Simulation summary

* Sc$_{4}$YN$_{5}$ (I4/m, No. 87), (100) surface plane, 10.8 Å thick layer: DFT (PBEsol) ionization energy 3.5 eV
* inverse perovskite Ba$_{3}$SiO, (001) surface plane, 11.1 Å thick layer: SG4 ionization energy 1.6 eV
* Hf$_{3}$Lu$_{4}$O$_{12}$ (P$\bar{1}$, No. 2), (100) surface plane, 12.0 Å thick layer: HSE06 hybrid DFT ionization energy 6.6 eV
* ZrGe2O6 (P-31m), (10-10) surface, 12.7 Å film: HSE06 hybrid DFT ionization energy 8.2 eV
* Hf2Pt2S3Se5, neutral Se vacancy (site 3 of 3) in a sheet, 36-atom cell: r2SCAN meta-GGA (remark: doubtful) ionization energy 5.8 eV
* Al$_{5}$P$_{4}$Sb (Cm, No. 8), (010) surface plane, 4.0 Å thick layer: HSE12s ionization energy 6.3 eV
* CsAsH$_{2}$ (Cm, No. 8), (010) surface plane, 8.9 Å thick layer: DFT (PBEsol) ionization energy 3.3 eV
* Rb2CaBr4 (C2/m), (001) surface, 8.1 Å film: HISS ionization energy 6.8 eV